DFT results

[r2SCAN] amorphous In-Ga oxide (In:Ga = 2:1), In atom (bonded to 6 O; 3.08 Å from the defect) at an O vacancy holding two H (charge +2; as one H on metal and a hydroxyl; the missing O was bonded to 3 In and 1 Ga; nearest metals In at 2.1 Å, Ga at 2.1 Å, In at 2.4 Å, In at 2.6 Å and In at 3.3 Å) (remark: not checked against measurements; a learned potential made the glass; without the cell's charged background, about 0.2 eV higher per unit of positive charge; with the core hole its sign may differ): initial-state In 1s binding-energy shift (relative to its element's mean in the defect-free film) = 0.01 eV, initial-state In 1s binding-energy shift (relative to the same atom without the defect) = 0.06 eV
[r2SCAN] amorphous 1:2:1 indium-gallium-zinc oxide, In atom (bonded to 5 O; 3.21 Å from the defect) at interstitial H (charge +1; as a hydroxyl; nearest metals Zn at 2.3 Å, Ga at 2.5 Å, In at 2.7 Å, Zn at 2.8 Å and Ga at 3.0 Å) (remark: not checked against measurements; a learned potential made the glass; includes a lasting rearrangement of the glass; without the cell's charged background, about 0.2 eV higher per unit of positive charge; with the core hole its sign may differ): initial-state In 1s binding-energy shift (relative to its element's mean in the defect-free film) = 0.49 eV, initial-state In 1s binding-energy shift (relative to the same atom without the defect) = -0.03 eV
[r2SCAN] amorphous InGaZnO4 of low density (4.75 g/cm³), In atom (with a share of the trapped electrons; neighbours O at 2.14, 2.14 and 2.18 Å; nearest metal In at 2.96 Å; 1.87 Å from the defect) at an O vacancy (charge 0; the missing O was bonded to 3 In; nearest metals In at 1.9 Å, In at 2.0 Å, In at 3.0 Å, Zn at 3.3 Å and In at 3.6 Å) (remark: not checked against measurements; a learned potential made the glass; with the core hole its sign may differ): initial-state In 1s binding-energy shift (relative to its element's mean in the defect-free film) = 0.06 eV, initial-state In 1s binding-energy shift (relative to the same atom without the defect) = 0.07 eV
[r2SCAN] amorphous In-Ga oxide (In:Ga = 3:1), In atom (bonded to 6 O; 3.60 Å from the defect) at interstitial H (charge -1; as a hydroxyl; nearest metals In at 2.5 Å, In at 2.7 Å, In at 2.7 Å, In at 2.7 Å and In at 2.8 Å) (remark: not checked against measurements; a learned potential made the glass; it may ionize in a larger cell; metals trap two of the electrons, and in HSE06 such forms are almost never as stable as charge +1; without the cell's charged background, about 0.2 eV higher per unit of positive charge; with the core hole its sign may differ): initial-state In 1s binding-energy shift (relative to its element's mean in the defect-free film) = -0.06 eV, initial-state In 1s binding-energy shift (relative to the same atom without the defect) = -0.01 eV
[r2SCAN] amorphous In-Ga-Zn oxide (In:Ga:Zn = 4:1:1), In atom (bonded to 5 O; 3.74 Å from the defect) at an O vacancy (charge 0; the missing O was bonded to 3 In; nearest metals In at 1.5 Å, In at 1.9 Å, In at 2.9 Å, In at 3.5 Å and In at 3.7 Å) (remark: not checked against measurements; a learned potential made the glass; the structure isn't a minimum in HSE06; with the core hole its sign may differ): initial-state In 1s binding-energy shift (relative to its element's mean in the defect-free film) = -0.41 eV, initial-state In 1s binding-energy shift (relative to the same atom without the defect) = -0.04 eV
[r2SCAN] amorphous 1:3:6 indium-gallium-zinc oxide, In atom (bonded to 5 O; 3.06 Å from the defect) at interstitial H (charge -1; as H on metal; nearest metals Zn at 1.6 Å, Zn at 1.7 Å, Ga at 2.3 Å, Zn at 2.8 Å and In at 3.1 Å) (remark: not checked against measurements; a learned potential made the glass; usually not the lowest form at this charge; without the cell's charged background, about 0.2 eV higher per unit of positive charge; with the core hole its sign may differ): initial-state In 1s binding-energy shift (relative to its element's mean in the defect-free film) = 0.18 eV, initial-state In 1s binding-energy shift (relative to the same atom without the defect) = -0.04 eV
[r2SCAN] amorphous 3:1:1 indium-gallium-zinc oxide, In atom (bonded to 4 O; to 5 O without the defect; 2.71 Å from the defect) at an O vacancy (charge 0; the missing O was bonded to 3 In and 1 Ga; nearest metals Ga at 1.6 Å, In at 1.8 Å, In at 2.4 Å, In at 2.7 Å and In at 3.4 Å) (remark: not checked against measurements; a learned potential made the glass; with the core hole its sign may differ): initial-state In 1s binding-energy shift (relative to its element's mean in the defect-free film) = 0.55 eV, initial-state In 1s binding-energy shift (relative to the same atom without the defect) = 0.04 eV
[r2SCAN] a-In-Ga-O (cation ratio In:Ga = 1:1), In atom (bonded to 6 O; 2.57 Å from the defect) at interstitial H (charge +1; as a hydroxyl; nearest metals In at 2.6 Å, Ga at 2.8 Å, In at 2.8 Å, Ga at 3.0 Å and Ga at 3.0 Å) (remark: not checked against measurements; a learned potential made the glass; without the cell's charged background, about 0.2 eV higher per unit of positive charge; with the core hole its sign may differ): initial-state In 1s binding-energy shift (relative to its element's mean in the defect-free film) = 0.39 eV, initial-state In 1s binding-energy shift (relative to the same atom without the defect) = 0.44 eV
[r2SCAN] a-In-Zn-O (cation ratio In:Zn = 1:5), In atom (bonded to 5 O; to 6 O without the defect; 3.34 Å from the defect) at interstitial H (charge -1; as a hydroxyl; nearest metals Zn at 2.4 Å, Zn at 2.5 Å, Zn at 2.5 Å, Zn at 2.5 Å and Zn at 2.6 Å) (remark: not checked against measurements; a learned potential made the glass; it may ionize in a larger cell; metals trap two of the electrons, and in HSE06 such forms are almost never as stable as charge +1; without the cell's charged background, about 0.2 eV higher per unit of positive charge; with the core hole its sign may differ): initial-state In 1s binding-energy shift (relative to its element's mean in the defect-free film) = -0.07 eV, initial-state In 1s binding-energy shift (relative to the same atom without the defect) = 0.12 eV
[r2SCAN] a-In-Zn-O (cation ratio In:Zn = 1:1), In atom (bonded to 5 O; 2.51 Å from the defect) at an O vacancy holding one H (charge +1; as H on metal; the missing O was bonded to 3 In and 1 Zn; nearest metals In at 2.0 Å, In at 2.3 Å, In at 2.5 Å, Zn at 2.6 Å and Zn at 2.6 Å) (remark: not checked against measurements; a learned potential made the glass; without the cell's charged background, about 0.2 eV higher per unit of positive charge; with the core hole its sign may differ): initial-state In 1s binding-energy shift (relative to its element's mean in the defect-free film) = 0.34 eV, initial-state In 1s binding-energy shift (relative to the same atom without the defect) = 0.14 eV
[r2SCAN] amorphous 4:2:3 indium-gallium-zinc oxide, In atom (bonded to 6 O; 3.90 Å from the defect) at interstitial H (charge -1; as H on metal; nearest metals Zn at 1.6 Å, Zn at 2.0 Å, Ga at 2.5 Å, In at 3.2 Å and In at 3.2 Å) (remark: not checked against measurements; a learned potential made the glass; usually not the lowest form at this charge; without the cell's charged background, about 0.2 eV higher per unit of positive charge; with the core hole its sign may differ): initial-state In 1s binding-energy shift (relative to its element's mean in the defect-free film) = 0.14 eV, initial-state In 1s binding-energy shift (relative to the same atom without the defect) = -0.12 eV
[r2SCAN] amorphous In-Ga-Zn oxide (In:Ga:Zn = 1:1:2), In atom (bonded to 5 O; 3.79 Å from the defect) at interstitial H (charge +1; as a hydroxyl; nearest metals In at 2.5 Å, In at 2.6 Å, Zn at 2.7 Å, In at 2.8 Å and Zn at 2.8 Å) (remark: not checked against measurements; a learned potential made the glass; without the cell's charged background, about 0.2 eV higher per unit of positive charge; with the core hole its sign may differ): initial-state In 1s binding-energy shift (relative to its element's mean in the defect-free film) = -0.32 eV, initial-state In 1s binding-energy shift (relative to the same atom without the defect) = 0.02 eV
[r2SCAN] amorphous In-Ga-Zn oxide (In:Ga:Zn = 2:1:3), In atom (bonded to 5 O; 3.78 Å from the defect) at an O vacancy (charge 0; the missing O was bonded to 2 In and 2 Zn; nearest metals Zn at 1.6 Å, In at 1.7 Å, In at 2.4 Å, Zn at 2.4 Å and Zn at 3.7 Å) (remark: not checked against measurements; a learned potential made the glass; with the core hole its sign may differ): initial-state In 1s binding-energy shift (relative to its element's mean in the defect-free film) = 0.18 eV, initial-state In 1s binding-energy shift (relative to the same atom without the defect) = -0.13 eV
[r2SCAN] a-In-Zn-O (cation ratio In:Zn = 1:3), In atom (with a share of the trapped electrons; neighbours O at 2.14, 2.20, 2.20, 2.23 and 2.31 Å; nearest metal Zn at 3.02 Å; 4.45 Å from the defect) at interstitial H (charge -1; as a hydroxyl; nearest metals Zn at 2.3 Å, Zn at 2.4 Å, In at 2.7 Å, Zn at 2.7 Å and Zn at 2.8 Å) (remark: not checked against measurements; a learned potential made the glass; it may ionize in a larger cell; metals trap two of the electrons, and in HSE06 such forms are almost never as stable as charge +1; without the cell's charged background, about 0.2 eV higher per unit of positive charge; with the core hole its sign may differ): initial-state In 1s binding-energy shift (relative to its element's mean in the defect-free film) = 0.29 eV, initial-state In 1s binding-energy shift (relative to the same atom without the defect) = 0.40 eV
[r2SCAN] amorphous In-Ga-Zn oxide (In:Ga:Zn = 2:1:2), In atom (bonded to 6 O; to 5 O without the defect; 2.70 Å from the defect) at interstitial H (charge +1; as a hydroxyl; nearest metals Zn at 2.5 Å, Zn at 2.5 Å, Zn at 2.5 Å, In at 2.6 Å and In at 2.7 Å) (remark: not checked against measurements; a learned potential made the glass; the structure isn't a minimum in HSE06; without the cell's charged background, about 0.2 eV higher per unit of positive charge; with the core hole its sign may differ): initial-state In 1s binding-energy shift (relative to its element's mean in the defect-free film) = 0.49 eV, initial-state In 1s binding-energy shift (relative to the same atom without the defect) = 0.14 eV
[r2SCAN] In2O3 in the amorphous state, In atom (bonded to 5 O; 3.20 Å from the defect) at interstitial H (charge -1; as a hydroxyl; nearest metals In at 2.9 Å, In at 2.9 Å, In at 2.9 Å, In at 3.0 Å and In at 3.0 Å) (remark: not checked against measurements; a learned potential made the glass; it may ionize in a larger cell; metals trap two of the electrons, and in HSE06 such forms are almost never as stable as charge +1; includes a lasting rearrangement of the glass; without the cell's charged background, about 0.2 eV higher per unit of positive charge; with the core hole its sign may differ): initial-state In 1s binding-energy shift (relative to its element's mean in the defect-free film) = -0.06 eV, initial-state In 1s binding-energy shift (relative to the same atom without the defect) = 0.04 eV
[r2SCAN] amorphous 5:1:6 indium-gallium-zinc oxide, In atom (bonded to 5 O; 3.96 Å from the defect) at interstitial H (charge +1; as a hydroxyl; nearest metals In at 2.5 Å, In at 2.7 Å, In at 2.7 Å, Zn at 2.8 Å and Zn at 3.0 Å) (remark: not checked against measurements; a learned potential made the glass; without the cell's charged background, about 0.2 eV higher per unit of positive charge; with the core hole its sign may differ): initial-state In 1s binding-energy shift (relative to its element's mean in the defect-free film) = -0.25 eV, initial-state In 1s binding-energy shift (relative to the same atom without the defect) = -0.07 eV
[r2SCAN] a-In-Zn-O (cation ratio In:Zn = 5:1), In atom (with a share of the trapped electrons; neighbours O at 2.16, 2.19 and 2.25 Å; nearest metal In at 3.01 Å; 1.9 Å from the defect) at an O vacancy (charge 0; the missing O was bonded to 3 In; nearest metals In at 1.9 Å, In at 2.5 Å, In at 2.5 Å, In at 3.1 Å and In at 3.3 Å) (remark: not checked against measurements; a learned potential made the glass; it may ionize in a larger cell; with the core hole its sign may differ): initial-state In 1s binding-energy shift (relative to its element's mean in the defect-free film) = 0.47 eV, initial-state In 1s binding-energy shift (relative to the same atom without the defect) = 0.42 eV
[r2SCAN] a-In-Ga-O (cation ratio In:Ga = 1:2), In atom (bonded to 6 O; 3.93 Å from the defect) at an O vacancy holding one H (charge +1; as H on metal; the missing O was bonded to 1 In and 2 Ga; nearest metals Ga at 1.9 Å, Ga at 2.0 Å, In at 2.3 Å, In at 3.3 Å and Ga at 3.5 Å) (remark: not checked against measurements; a learned potential made the glass; without the cell's charged background, about 0.2 eV higher per unit of positive charge; with the core hole its sign may differ): initial-state In 1s binding-energy shift (relative to its element's mean in the defect-free film) = -0.46 eV, initial-state In 1s binding-energy shift (relative to the same atom without the defect) = 0.04 eV
[r2SCAN] amorphous In-Ga-Zn oxide (In:Ga:Zn = 3:1:2), In atom (bonded to 6 O; 3.87 Å from the defect) at interstitial H (charge -1; as H on metal; nearest metals Ga at 1.7 Å, In at 1.9 Å, Zn at 2.2 Å, Ga at 3.0 Å and In at 3.4 Å) (remark: not checked against measurements; a learned potential made the glass; the structure isn't a minimum in HSE06; usually not the lowest form at this charge; without the cell's charged background, about 0.2 eV higher per unit of positive charge; with the core hole its sign may differ): initial-state In 1s binding-energy shift (relative to its element's mean in the defect-free film) = -0.07 eV, initial-state In 1s binding-energy shift (relative to the same atom without the defect) = 0.03 eV
[r2SCAN] amorphous 2:1:1 indium-gallium-zinc oxide, In atom (bonded to 5 O; to 6 O without the defect; 2.07 Å from the defect) at an O vacancy (charge 0; the missing O was bonded to 1 In, 1 Ga and 1 Zn; nearest metals Zn at 1.5 Å, Ga at 1.7 Å, In at 2.1 Å, Ga at 2.9 Å and Zn at 3.5 Å) (remark: not checked against measurements; a learned potential made the glass; with the core hole its sign may differ): initial-state In 1s binding-energy shift (relative to its element's mean in the defect-free film) = -0.19 eV, initial-state In 1s binding-energy shift (relative to the same atom without the defect) = 0.49 eV
[r2SCAN] amorphous 10:1:1 indium-gallium-zinc oxide, In atom (neighbours O at 2.05, 2.09 and 2.09 Å; H at 1.85 and 2.01 Å; nearest metal In at 3.36 Å; 1.66 Å from the defect) at an O vacancy holding two H (charge 0; as two H on metals; the missing O was bonded to 3 In; nearest metals In at 1.7 Å, In at 2.3 Å, In at 2.3 Å, In at 3.1 Å and In at 3.6 Å) (remark: not checked against measurements; a learned potential made the glass; with the core hole its sign may differ): initial-state In 1s binding-energy shift (relative to its element's mean in the defect-free film) = 0.50 eV, initial-state In 1s binding-energy shift (relative to the same atom without the defect) = 0.39 eV